formula, symmetry, case, functional, result
Ag3SO4F, P-43m, -2.4% biaxial strain in the (001) plane, HLE17, mean electron effective mass 0.51 m_e
Cu2MgO4Zn, Pmm2, "Pmm2 configuration, 67% heteroatomic pairs", r2SCAN-L, density of states within about 0.4 eV of the Fermi level 0.414 states/eV per atom
Ba3S4Sn, P4/mmm, -, GGA-PBEsol, hole mass (harmonic mean over directions) 0.215 m_e
BGa3InSb5, R3m, -, r²SCAN, density of states within about 0.2 eV of the Fermi level 0.048 states/eV per atom
Fe5Ni6Pd, Cmmm, -, MACE-MPA-0 (machine-learned potential), shear modulus (Hill average) 82.84 GPa; Young's modulus (Hill average) 215.9 GPa; Poisson's ratio (Hill average) 0.303; longitudinal speed of sound in a polycrystal 5.817 km/s; transverse speed of sound in a polycrystal 3.091 km/s; elastic Debye temperature 452.0 K
PtIr4Al5, P4/m, -, DFT-LDA, density of states within about 0.2 eV of the Fermi level 0.428 states/eV per atom
Co3CrV4, P4/mmm, -, r²SCAN, density of states within about 0.2 eV of the Fermi level 0.633 states/eV per atom; spin polarisation near the Fermi level 65.81 %; largest spin moment on one atom 1.472 μB
LiBSe2, I-42d, -, GGA-PBEsol, onset of strong absorption (10 per μm) 3.710 eV; reflectance at 589 nm 22.95 %; refractive index at 589 nm 2.839; extinction coefficient at 589 nm 0.000; refractive index at 193 nm 2.293; extinction coefficient at 193 nm 2.308